* pair of neutral Ar and Rb atoms in vacuum, projectile: Rb, target: Ar at rest, energy: lab frame, scattering: classical, potential: repulsive part, state: lowest found: scalar-relativistic r²SCAN (remark: not checked against measurements) nuclear stopping power per unit atomic number density at 314 eV 618 eV Å², nuclear stopping power per unit atomic number density at 942 eV 1040 eV Å², nuclear stopping power per unit atomic number density at 3139 eV 1630 eV Å², nuclear stopping power per unit atomic number density at 9418 eV 2330 eV Å²